orthorhombic Mg₂LaPd(110) surface in Cmcm, No. 63, 11.9 Å film
functional: r²SCAN
mean distance to the nearest neighbour: 2.782 Å
distance between the film's outermost nuclei: 10.79 Å
shortest distance between two atoms: 2.687 Å

monoclinic CsThS₂F(010) surface in P2₁/m, No. 11, 8.4 Å film
functional: HSE06
mean distance to the nearest neighbour: 2.503 Å
distance between the film's outermost nuclei: 9.051 Å
shortest distance between two atoms: 2.150 Å

rhombohedral Ni₃Cu(112̄0) surface in R3̄m, No. 166, 6.2 Å film
functional: PBEsol
mean distance to the nearest neighbour: 2.377 Å
distance between the film's outermost nuclei: 4.923 Å
shortest distance between two atoms: 2.345 Å

trigonal KNaCu₂Te₂(112̄0) surface in P3̄m1, No. 164, 4.4 Å film
functional: r²SCAN
mean distance to the nearest neighbour: 2.609 Å
distance between the film's outermost nuclei: 3.416 Å
shortest distance between two atoms: 2.421 Å

Ag3In in I4/mmm, (100) surface, 6.2 Å film
functional: PBEsol
mean distance to the nearest neighbour: 2.872 Å
distance between the film's outermost nuclei: 4.445 Å
shortest distance between two atoms: 2.844 Å

orthorhombic IrPdSi₂(010) surface in Pmc2₁, No. 26, 6.1 Å film
functional: r²SCAN
mean distance to the nearest neighbour: 2.390 Å
distance between the film's outermost nuclei: 4.937 Å
shortest distance between two atoms: 2.368 Å

Ta2Ti3C5 in Immm, (001) surface, 7.7 Å film
functional: r²SCAN
mean distance to the nearest neighbour: 2.109 Å
distance between the film's outermost nuclei: 6.162 Å
shortest distance between two atoms: 2.047 Å

TaAs2 in C2/m, (010) surface, 10.1 Å film
functional: r²SCAN
mean distance to the nearest neighbour: 2.558 Å
distance between the film's outermost nuclei: 8.768 Å
shortest distance between two atoms: 2.434 Å

monoclinic Sr₂P₂O₇(110) surface in C2/m, No. 12, 17.0 Å film
functional: HSE06
mean distance to the nearest neighbour: 1.694 Å
distance between the film's outermost nuclei: 15.37 Å
shortest distance between two atoms: 1.510 Å

Zr₄N, (110) slab, about 11 Å thick, with Ti for the outermost Zr
functional: PBEsol
mean distance to the nearest neighbour: 2.149 Å
height between the outermost atoms: 9.393 Å
distance from a replaced site to the nearest atom of the rest of the film: 1.944 Å

orthorhombic ordered ZnS₀.₆Se₀.₄(100) surface in Imm2, No. 44, 5.8 Å film
functional: r²SCAN
mean distance to the nearest neighbour: 2.306 Å
distance between the film's outermost nuclei: 4.271 Å
shortest distance between two atoms: 2.253 Å

CuBiS2 in R-3m, (10-10) surface, 10.8 Å film
functional: r²SCAN
mean distance to the nearest neighbour: 2.271 Å
distance between the film's outermost nuclei: 11.62 Å
shortest distance between two atoms: 2.106 Å